Computed values

Si DB backed by three Si atoms near the Si(001)/HfSiO4 interface, 0.5 Å into the Si from interface 2, the lower (001) face of Si against HfSiO4, total charge 0, reaction: Si• + HF → Si-F + H | HSE (remark: one path at one site in one model; the released atom ends up bonded, not free; not checked against measurements) | forward reaction barrier 1.44 eV | back-reaction barrier, E_b,rev 1.64 eV | reaction energy (negative = exothermic) -0.19 eV
three-coordinated Si defect (2 × Si, 1 × O neighbors) near the interface of Si(001) with SiO2, 1.2 Å into the Si from interface 1, total charge +1, reaction: Si-H + H on an anion → bare Si + H2 | r²SCAN (remark: one path at one site in one model; the reactants have a lower arrangement; the same calculation in HSE06 missed its lab check) | forward reaction barrier 0.76 eV | reaction energy (negative = exothermic) 0.20 eV
host O atom near the a-SiO2/β-Ga2O3(-201) interface, 5.7 Å into the amorphous SiO2 from interface 1, total charge +1, reaction: O-H → H on another O, sought towards the channel's middle | HISS (remark: one path at one site in one model; not checked against measurements) | forward reaction barrier 1.29 eV | back-reaction barrier, E_b,rev 1.11 eV | reaction energy (negative = exothermic) 0.18 eV
Si₃≡C• centre near the nitrided SiO2/4H-SiC interfaces on the polar faces, 0.9 Å into the 4H-SiC from interface 2, the C face, (000-1), of 4H-SiC against nitrided SiO2, total charge 0, reaction: C-H + H′2 → C-H′ + HH′ | RPBE (remark: one path at one site in one model; the same calculation in HSE06 missed its lab check) | forward reaction barrier 2.33 eV | back-reaction barrier, E_b,rev 2.33 eV | reaction energy (negative = exothermic) 0.00 eV
a regular Si-O bond near the interface of amorphous Al2O3 on amorphous SiO2, 0.4 Å into the amorphous Al2O3 from interface 1, total charge 0, reaction: Si-O + HF → Si-F + H-O | r²SCAN (remark: one path at one site in one model; an end point may not be fully relaxed; not checked against measurements) | forward reaction barrier 1.94 eV | back-reaction barrier, E_b,rev 0.79 eV | reaction energy (negative = exothermic) 1.15 eV
O vacancy near the o-HfO2(100)/a-SiO2 interface, 0.3 Å into the orthorhombic HfO2 from interface 1, total charge +2, reaction: H in the O vacancy + H on a nearby anion → the vacancy + H2 | HSE (remark: one path at one site in one model; an end point may not be fully relaxed; the climb out of an intermediate well exceeds this barrier; more than one step, with one saddle converged; not checked against measurements) | forward reaction barrier 0.21 eV
Ga DB backed by three N atoms near the interface of Si3N4 with the polar faces of Al0.25Ga0.75N, 0.6 Å into the Al0.25Ga0.75N from interface 1, the metal face, (0001), of Al0.25Ga0.75N against Si3N4, total charge 0, reaction: Ga-H → bare Ga + H on a nearby anion | HISS (remark: one path at one site in one model; a route with other bond changes is lower; not checked against measurements) | forward reaction barrier 2.80 eV
O dangling bond (one Al back-bond) near the a-Al2O3/1L-WSe2 interface, 1.1 Å into the amorphous Al2O3 from interface 2, total charge 0, reaction: O-H + H′2 → O-H′ + HH′ | HSE06+D3(BJ) (remark: one path at one site in one model; not checked against measurements) | forward reaction barrier 1.79 eV | back-reaction barrier, E_b,rev 1.79 eV | reaction energy (negative = exothermic) 0.00 eV